| formula | symmetry | functional | result |
|---|---|---|---|
| tetragonal CoCuBe2 | P4/mmm | r²SCAN | net magnetic moment 0.00 μB per atom |
| trigonal TaAs2S2 | P3m1 | anisotropic Eliashberg theory in PBEsol | superconducting temperature by anisotropic Eliashberg theory 5.6 K |
| monoclinic Li2ZnSe2 | P2/m | r²SCAN, of the electrons alone | birefringence 0.084; refractive index 2.320 |
| trigonal Sr2ScAsO6 | P-3m1 | r²SCAN, of the electrons alone, at long wavelengths | refractive index 1.974; birefringence 0.025 |
| tetragonal RbPt4Ge3 | P4/mmm | r²SCAN | resistivity at 300 K 29.7 μΩ cm |
| tetragonal BaCuTe2 | P4/nmm | LDA | net magnetic moment 0.00 μB per atom |
| monoclinic Na2Si3O7 | P21/c | r²SCAN+rVV10 | net magnetic moment 0.00 μB per atom |
| trigonal Sn12As2P7 | P-3m1 | r²SCAN | density 5.96 g/cm³; cohesive energy 3.28 eV/atom; states at Fermi level 0.23 per eV per atom |